DFT results

the reaction Ru(C2H5)Cp(CO)2(g) + CH3OH(g) → Ru(s) + 7/2 C2H4(g) + 3 CO(g); r²SCAN+rVV10//rev-vdW-DF2 (remark: this method missed its lab check, putting depositions too far uphill); electronic reaction energy 4.55 eV; reaction free energy with each gas at 1 bar (200 °C) 0.85 eV; reaction free energy with each gas at 1 bar (300 °C) 0.16 eV; reaction free energy with each gas at 1 bar (400 °C) -0.52 eV
chlorine-passivated (2×1) reconstruction of the silicon (001) surface, outside the reaction site, reaction GeH3CH3(g) → GeH2CH3* + H* (dissociative adsorption) at the two atoms of one dimer (bare Si and bare Si), cell cross-section 2.36 nm² parallel to the surface; transition-state theory on rev-vdW-DF2//r²SCAN+rVV10 (remark: r2SCAN+rVV10 missed its lab check on barriers); log10 of the rate of crossing the barrier in s⁻¹ (from the gas at 1 Torr, per free site, 600 °C) 4.2; log10 of the rate of crossing the barrier in s⁻¹ (from the gas at 1 Torr, per free site, 800 °C) 3.8; log10 of the rate of crossing the barrier in s⁻¹ (from the gas at 1 Torr, per free site, 1000 °C) 3.6; log10 of the rate constant of crossing the barrier in s⁻¹ (from the adsorbed state, 400 °C) 10.7; log10 of the rate constant of crossing the barrier in s⁻¹ (from the adsorbed state, 600 °C) 11.2; log10 of the rate constant of crossing the barrier in s⁻¹ (from the adsorbed state, 800 °C) 11.5